Formula	System	Functional	Remark	Binding energy Eb of the zinc 2p3/2 level with respect to the vacuum level of the surface without adsorbates (calibrated to one measured line) [eV]
hydroxyl-covered wurtzite-type ZnO(0001) bearing 5.6 bridge-bonded OH groups per square nanometer	surface Zn atom (bonded to 3 O, and to O of the adsorbate; 1.2 Å below the adsorbate-free surface's top heavy atom; one of 2 alike) beside intact adsorbed HCOOH, coverage 0.92 per nm²	r2SCAN ΔSCF on r2SCAN+rVV10 geometries	the slab has an unscreened polarization field; the slab's own field lowers the top's lines by roughly 0.2 eV against the substrate's; its calibration, in a metal, may not carry over; at best metastable, as a reacted form is lower; a bond of the surface opens	1024.30